First-principles data

crystal  space group  system  theory  remark  formation energy with Fermi level at valence band top (charge +2) [eV]  formation energy with Fermi level at valence band top (charge +1) [eV]  formation energy with Fermi level at valence band top (charge 0) [eV]
Li₄GeO₄  Cmcm, orthorhombic  vacancy on the oxygen sublattice, Wyckoff site 8f, x = 0, y = 0.2, z = 0.51, optimal growth conditions for forming this defect  r²SCAN with HSE06 band edges  further charges may be stable  -3.52  -1.47  1.05